DFT results

DFT-r2SCAN predicts that CrNbO4 (Cmmm) (spins alternating (001) planes) (remark: doubtful: it includes the strain energy of another functional's geometry) has an energy referenced to the state obtained from a ferromagnetic (FM) initial guess of -7.18 meV per Cr atom.
LDA+U predicts that O3-KCrS2 (no spin) (remark: doubtful: it includes the strain energy of another functional's geometry) has an energy referenced to the state obtained from a ferromagnetic (FM) initial guess of 2679 meV per Cr atom.
DFT-r2SCAN predicts that Hf2NbCr2C5 (R3m) (spins alternating (10-10) planes) (remark: doubtful: it includes the strain energy of another functional's geometry) has an energy referenced to the state obtained from a ferromagnetic (FM) initial guess of 94.66 meV per Cr atom.
PBEsol+U gives spinel CdCr2O4 (Fd-3m) (spins alternating (001) planes) (remark: doubtful: it includes the strain energy of another functional's geometry) an energy referenced to the state obtained from a ferromagnetic (FM) initial guess of 20.93 meV per Cr atom.
DFT-r2SCAN predicts that CrO2 (Pnma) (spins alternating (010) planes) (remark: doubtful: it includes the strain energy of another functional's geometry) has an energy referenced to the state obtained from a ferromagnetic (FM) initial guess of 285.0 meV per Cr atom.
DFT-r2SCAN gives CrSBr (Pmmn) (spins alternating (010) planes) (remark: doubtful: it includes the strain energy of another functional's geometry) an energy referenced to the state obtained from a ferromagnetic (FM) initial guess of 67.69 meV per Cr atom.
DFT (LDA) predicts that TaCr5N6 (Cm) (no spin) (remark: doubtful: it includes the strain energy of another functional's geometry) has an energy referenced to the state obtained from a ferromagnetic (FM) initial guess of -3.39 meV per Cr atom.
DFT (LDA) gives NiAs-type CrSb (no spin) (remark: doubtful: it includes the strain energy of another functional's geometry) an energy referenced to the state obtained from a ferromagnetic (FM) initial guess of 26.29 meV per Cr atom.